Calculated properties

(11-20) hexagonal NiPd surface (space group P-6m2), film thickness 5.3 Å
functional: DFT (PBEsol)
D(E) averaged from about 0.2 eV below to about 0.2 eV above EF: 1.706 states/eV per atom
DOS spin polarization near EF: -75.27 %
largest single-site spin moment (m_max): 0.902 μB

hexagonal In9NiCoK (space group P-6m2)
functional: DFT-LDA
volume: 22 Å³ per atom

rhombohedral HfSiC2 (space group R3m), In dopant on a Si site (In_Si), 14.3% In doping
functional: PBE0
remark: doubtful: the k-points may have missed a band edge, or a crossing of bands
calculated largest spacing between adjacent energy levels near the Fermi level: 2.054 eV

zinc telluride (ZnTe), thin film exposing the (110) face, ~9 Å thick, outermost Te replaced by Se
functional: DFT (PBE)
VBM depth below vacuum: 5.4 eV